DFT results

Formula, Space group, System, Functional, Remark, Result
amorphous-phase InGaZnO₄, -, "H atom (neighbours Ga at 1.63 Å (which has 3 O), Zn at 1.84 Å (4 O); nearest O at 2.60 and 2.67 Å) at an O vacancy holding one H (charge +1; as H on metal; the missing O was bonded to 1 In, 1 Ga and 1 Zn; nearest metals Zn at 2.0 Å, Ga at 2.0 Å, In at 2.5 Å, Ga at 2.7 Å and Ga at 3.1 Å)", LAK on r2SCAN geometries, "such values missed their lab check, which had only other elements; a learned potential made the glass", ²H quadrupole coupling constant C_Q 0.059 MHz; ηQ 0.46
clean Ru(0001) surface, -, "surface Ru atom (bonded to 9 Ru, and to C of the adsorbate; 0.1 Å above the adsorbate-free surface's top heavy atom; one of 2 alike) beside the adsorbed product of the step W(CO)5* → W(CO)4* + CO* (earlier: W(CO)6 dissociates at its bond to CO), coverage 0.99 per nm²", r2SCAN ΔSCF on r2SCAN+rVV10 geometries, "its lab check passed, but had no case like this; the product may have lower forms", Ru 3d5/2 core-level binding energy relative to EF (calibrated against one experimental peak) 279.87 eV; binding energy offset of the ruthenium 3d5/2 photoemission peak from the substrate's own peak -0.12 eV; initial-state contribution to the substrate-referenced ruthenium 3d5/2 binding-energy shift -0.26 eV; Ru 3d5/2 final-state shift vs. the substrate line 0.14 eV
gaseous Si(vinyl)3, -, name: trivinylsilicon, ωB97M-V//ωB97X-D3(BJ), -, Si 3p AO contribution to the excess-electron MO (optimized anion) 56 %; C 2p AO contribution to the excess-electron MO (optimized anion) 19 %; Si 3s AO contribution to the excess-electron MO (optimized anion) 17 %; root-mean-square radius of the excess electron's orbital at the optimized anion geometry 2.1 angstrom
gaseous TaH4⁻, -, "triplet, anion of: tantalum tetrahydride", ωB97X-D3(BJ), -, Ta(center)–H(ligand) distance 1.851 angstrom; θ_min(H–Ta–H) 109 degrees; maximum bond angle θ(H-Ta-H) 110 degrees
gas-phase ion-pair formation e⁻ + EtCpH → C7H9⁺ (SMILES C[CH]C1=CC=CC1) + H⁻ + e⁻, -, parent molecule: 1-ethylcyclopentadiene, r2SCAN-D4//ωB97X-D3(BJ), not checked against measurements, thermochemical threshold Eth(0 K) 8.96 eV
bare (0001) surface of α-Al₂O₃, -, "reaction Al* + 3 HCl(g) + 2 PMe3(g) → Al vacancy holding 3 H + AlCl3(PMe3)2(g) at a top Al atom (originally bonded to 3 O), 1.37 nm² cell", HSE06-D3(BJ)//r2SCAN+rVV10, not checked against measurements, overall reaction energy per removed atom -3.83 eV
"Si(001)-(2×1)-Cl surface, one C atom located just below the surface reaction site", -, "reaction H2(g) + Cl* → H* + HCl(g) (exchange with a surface group; the two bonds swap partners) at a surface Si atom, 2.36 nm² cell", transition-state theory on HSE06-D3(BJ)//r2SCAN+rVV10, not checked against measurements, "lg(r/s⁻¹) per free surface site, gas → TS, 1 Torr, 400 °C -10.2; lg(r/s⁻¹) per free surface site, gas → TS, 1 Torr, 600 °C -6.9; lg(r/s⁻¹) per free surface site, gas → TS, 1 Torr, 800 °C -4.9; lg(r/s⁻¹) per free surface site, gas → TS, 1 Torr, 1000 °C -3.4"
the gas-phase dissociative ionization e⁻ + OsO2Cl2 → OsOCl2 + O⁺ + 2 e⁻, -, -, PBE0-D3(BJ)//ωB97X-D3(BJ), not checked against measurements, thermochemical threshold Eth(0 K) 18.48 eV
clean Cu(111) surface, -, "reaction MoCl5 → MoCl4* + Cl* at a full inhibitor layer of acetylacetone (enol) (bound by Hacac → C5H7O2* + ½ H2; 2.7 per nm²), less one molecule per cell,, 1.48 nm² cell", r2SCAN+rVV10, not checked against measurements, reaction energy from the separated reactants to the adsorbed products -4.26 eV
gaseous CuH(hfac), -, name: (hexafluoroacetylacetonato)hydridocopper, r2SCAN-D4//ωB97X-D3(BJ), not checked against measurements; the double hybrid and the other functionals disagree, vertical first electron affinity 2.46 eV; adiabatic electron affinity 2.74 eV; VDE (anion) 3.44 eV
substoichiometric polar Pca2_1 Hf₀.₂₅Zr₀.₇₅O₂ with uncompensated oxygen vacancies occupying 4.69% of the O sublattice, -, "stress-free, one quasi-random Zr24Hf8O61 cell, single domain, axis 1 the long one and 3 along the polarization as counted from fluorite", r2SCAN+rVV10, not checked against measurements, C11 372 GPa; C22 368 GPa; C33 323 GPa; C23 115 GPa; C13 109 GPa; C12 151 GPa
"AlN(10-10), with one NH2 on each top Al and one H on each top N", -, "C atom (in C9H24HfN3; bonded to 3 H and N; one of 3 alike) of the adsorbed product of the step N-H* + Hf(NEtMe)4 → N-Hf(NEtMe)3* + HNEtMe, coverage 1.08 per nm²", r2SCAN ΔSCF on r2SCAN+rVV10 geometries, not checked against measurements; the product may have lower forms, binding-energy offset of the C 1s photoemission line from that of C bonded to one N and 3 H in Hf(NMeEt)4 gas -1.50 eV; C 1s initial-state shift vs. C bonded to 3 H and N in TEMAHf vapor -0.73 eV; screening part of the C 1s CLS (ref. C bonded to 3 H and N in TEMAH gas) -0.77 eV
InGaZnO₄:Ta (R3m) at a doping concentration of 7.7×10²⁰ cm⁻³ (6.25% of Ga replaced), -, "crystal with Ga and Zn in separate layers, periodic array of neutral dopants, at the undoped r2SCAN lattice, no spin-orbit coupling", LAK on r2SCAN geometries, not checked against measurements, "doping-induced valence band edge shift (aligned at the host cores) -0.040 eV; spectral weight retained by the valence band edge 91 %; projection of the VBM state onto Ta 0.1 %; change in CBM energy due to doping, with the host atom cores as reference -0.009 eV; retained spectral weight at the conduction band minimum (CBM) 99 %; Ta contribution to the conduction band minimum 0.7 %"
"AlN (wurtzite), Sr content 4.17% and Si content 4.17% of cation sites", -, "stress-free, one quasi-random Al44Sr2Si2N48 cell", r2SCAN+rVV10, not checked against measurements, unit-cell parameter a 3.129 angstrom; c lattice parameter 5.018 angstrom
gaseous Fe(CO)(NO), -, name: carbonyl(nitrosyl)iron, ωB97M-V//ωB97X-D3(BJ), spin-contaminated, Fe 3d AO contribution to the excess-electron MO (optimized anion) 39 %; C 2p AO contribution to the excess-electron MO (optimized anion) 28 %; O 2p AO contribution to the excess-electron MO (optimized anion) 18 %; N 2p AO contribution to the excess-electron MO (optimized anion) 8 %; proportion of the added electron's orbital lying outside the occupied shells of the free atoms at the optimized anion geometry 6 %; root-mean-square radius of the excess electron's orbital at the optimized anion geometry 1.7 angstrom
gaseous AlH2(OSiH3), -, name: dihydrido(siloxo)aluminium, B2GP-PLYP-D3(BJ)//ωB97X-D3(BJ), not checked against measurements, vertical ionisation energy (VIE) 10.71 eV; adiabatic ionization energy (AIE) 10.29 eV; adiabatic electron affinity 0.26 eV; VDE (anion) 1.16 eV
gaseous Sn(SiH3)4, -, -, PBE0-D3(BJ), -, μ 0.01 D; HOMO energy level -7.61 eV; theoretical energy difference between the LUMO and the HOMO 7.06 eV; zero point energy 257.7 kJ/mol; S°_298 470 J/(mol K); harmonic IR peak position of the most intense band 837 cm-1
Pd5AgP, P4/mmm, -, TASK, not checked against measurements, Sharvin conductance per unit area through the (001) plane 0.577 ×10¹⁵ S/m²; Sharvin conductance per unit area through the (100) plane 0.539 ×10¹⁵ S/m²; Sharvin conductance per unit area through the (110) plane 0.576 ×10¹⁵ S/m²; Sharvin conductance per unit area through the (101) plane 0.560 ×10¹⁵ S/m²; Sharvin conductance per unit area through the (111) plane 0.570 ×10¹⁵ S/m²; orientation-averaged ballistic conductance per unit area 0.565 ×10¹⁵ S/m²
one Y atom on defect-free freestanding single-layer 1H-MoTe₂, -, -, r2SCAN+rVV10, not checked against measurements; assumes that the spin changes freely, barrier to cross the sheet from its most stable binding site 2.13 eV
"AlHMe2 adsorbed on bare Si(100), with buckled dimers (p(2×2))", -, "coverage 0.85 per nm², reacted: split into AlCH4 (on Si) and CH3 (on Si), 1 Al-C bond opened", RPBE-D3//r2SCAN+rVV10, "the same calculation in r2SCAN+rVV10 missed its lab check; counts from the monomer, though the vapour can be largely dimers; other products may be lower", "ΔE_ads, reactive, from the gas phase (exothermic < 0) -2.52 eV"
Ge-I, -, chlorine on a lattice site, r2SCAN, -, number of unpaired spins in charge state +1 0.0; number of unpaired spins in charge state 0 1; number of unpaired spins in charge state -1 0.0; μ_Cl in the PAW sphere at defect charge state q = 0 0.04 μB
an isolated pair of neutral P and Sc atoms, -, "lowest electronic state found, classical scattering by the repulsive part of the potential, by centre-of-mass energy", scalar-relativistic PBE0, not checked against measurements, transport cross-section σtr at E = 100 eV 3.26 Å²; transport cross-section σtr at E = 300 eV 1.90 Å²; transport cross-section σtr at E = 1000 eV 0.839 Å²; transport cross-section σtr at E = 3000 eV 0.368 Å²
"tricarbonyl(1,3-cyclohexadiene)ruthenium adsorbed on dried amorphous SiO2, with strained, exposed Si and 1.4 free OH per nm²", -, "coverage 0.69 per nm², intact", r2SCAN+rVV10, "one small patch, and a learned potential made the glass; the surface is metastable, as it has a lower form", net QTAIM charge of the adsorbate 0.01 e; shift in the local vacuum level above the surface upon adsorption -0.09 eV
"freestanding HfO₂ membrane with (001) faces and 6 cation layers, derived from the tetragonal P42/nmc polymorph", -, "indexed on a 3.6 × 3.6 × 5.2 Å cell, in-plane lattice relaxed, with areas as cut, bare", PBEsol on r2SCAN+rVV10 geometries, not checked against measurements, "relative energy of the parent bulk polymorph, referenced to bulk monoclinic P21/c 134.8 meV per cation"
"GaN (wurtzite), Zn content 16.7% and Ti content 16.7% of cation sites", -, "(0001) film at +2% biaxial strain, one quasi-random Ga32Zn8Ti8N48 cell, single domain", r2SCAN+rVV10, this method missed its lab check, "substrate-clamped piezoelectric constant d33,f in the out-of-plane direction 5.08 pm/V"
clean W(110) surface, -, "reaction MoO2Cl2 → MoO2Cl* + Cl* at a full inhibitor layer of 3-hexyne (bound by hexyne → C6H9* + ½ H2; 3.4 per nm²), less one molecule per cell,, 1.48 nm² cell, gas at 10 Pa", transition-state theory on r2SCAN+rVV10, "not checked against measurements; an unconfirmed saddle; the product can fall back, so it assumes a further step that takes 1 s; with estimated vibrations", "log10 of the site-normalised net rate (s⁻¹) at 250 °C, parallel reactions not considered 2.8; log10 of the site-normalised net rate (s⁻¹) at 400 °C, parallel reactions not considered 2.2; log10 of the site-normalised net rate (s⁻¹) at 550 °C, parallel reactions not considered 1.8"
NH₃-mediated hydrolytic B-O cleavage of B(OH)₂-OSi(OH)₃ (a cluster representing borosilicate glass) in water, -, "3 further explicit waters, etchant at 1 mol/L, associative path", ωB97M-V/SMD//B3LYP-D4, this method missed its lab check, "Gibbs free energy of association of the separated reactants into the reactant complex at 25 °C 13.4 kJ/mol; free energy of TS1 (B–O formation with H transfer) relative to the isolated reactants at 25 °C 40.8 kJ/mol; free energy ΔG of the reaction intermediate referenced to infinitely separated reactants (adduct, 25 °C) 4.5 kJ/mol; Gibbs free energy of TS2 (B–O bond cleavage) relative to the separated reactants at 25 °C 40.0 kJ/mol; Gibbs free energy of the product complex relative to the separated reactants at 25 °C 16.2 kJ/mol"
Pd2B, Pnnm, "(011) top surface, current along [100], single crystal with fully diffuse surfaces", r2SCAN + a Boltzmann size-effect model, not checked against measurements; its bulk resistivity comes from a calculation that missed its lab check, thin-film resistivity at 295 K and 5 nm thickness 20.5 μΩ-cm; thin-film resistivity at 295 K and 10 nm thickness 15.2 μΩ-cm; thin-film resistivity at 295 K and 20 nm thickness 12.4 μΩ-cm
lanthanum- and yttrium-doped Pca2_1 HfO₂ with the two dopants on 6.25% and 6.25% of the cation sites respectively and 3.12% of the O sites vacant for charge compensation, -, "stress-free, one quasi-random Hf28La2Y2O62 cell, single domain, axis 1 the long one and 3 along the polarization as counted from fluorite", r2SCAN, not checked against measurements, C11 348 GPa; C22 380 GPa; C33 384 GPa; C23 133 GPa; C13 114 GPa; C12 142 GPa
sinoite (N₂OSi₂), -, "aluminum–vacancy complex (Al_Si–V_N), charge -1, spin 1/2, about C1 symmetry, nucleus: Si with 1 O at 1.63 Å and 3 N at 1.70 to 1.73 Å, 2.95 Å from the atom with the most spin", HSE06, the isotropic part lacks core polarization, eigenvalue of A(²⁹Si) closest to zero -27.7 MHz; ²⁹Si A-tensor principal component of second-largest magnitude -27.8 MHz; ²⁹Si A-tensor eigenvalue of greatest magnitude -34.1 MHz
Al(CH₂CHCH₂)I* → Al(CH₂CHCH₂)* + I* on Al/Co-terminated CoAl(110), -, -, rev-vdW-DF2, -, "Al–I distance in the transition state, breaking bond 3.67 angstrom; abs(ν_imag) at the TS, rigid slab 10 cm-1; Bader charge on the adsorbate in the transition state (net) -0.03 e; zero-point energy contribution to the forward activation barrier 0.00 eV"
polar Pca2₁ ZrO₂ containing Ca on 3.12% of cation sites together with compensating O-site vacancies on 1.56% of O sites, -, "(001) film at -3% biaxial strain, one quasi-random Zr31CaO63 cell, single domain, axis 1 the long one and 3 along the polarization as counted from fluorite", r2SCAN+rVV10, not checked against measurements; functionals disagree widely, "substrate-clamped piezoelectric constant d33,f in the out-of-plane direction -1.31 pm/V"